amorphous HfO2 with 6.7 OH per nm², reaction MoO2Cl2 → MoO2Cl* + Cl* at a full inhibitor layer of acetylacetone (enol) (bound by Hacac + OH* → C5H7O2* + H2O; 3.3 per nm²), less one molecule per cell,, 1.19 nm² cell, gas at 10 Pa by transition-state theory on ωB97M-V//r²SCAN+rVV10 (remark: not checked against measurements; from a constrained structure, not a true saddle; one patch of a glass that a learned potential made; the inhibitors move aside, over an unknown barrier; the top may be a constrained point on the way into the layer; the top of the way in, as none of the reaction's own was located; with estimated vibrations) => log10 of the surface reaction rate constant relative to the adsorbed state, k in s⁻¹, T = 400 °C 4.7
clean (100) surface of TiN, reaction 2 C8H17S* → C16H34S* + S* at a full inhibitor layer of 1-octanethiol (bound by OctSH → C8H17S* + ½ H2; 5.6 per nm²), 1.78 nm² cell by transition-state theory on rev-vdW-DF2//r²SCAN+rVV10 (remark: r2SCAN+rVV10 missed its lab check on layers' densities and losses; a higher saddle may lie on the way; with estimated vibrations) => Arrhenius activation energy of the forward reaction at 250 °C 1.82 eV, common logarithm of the forward-reaction rate coefficient in s⁻¹ at 250 °C -4.0, log10(forward TOF / s⁻¹) at 250 °C, without the back reaction -4.0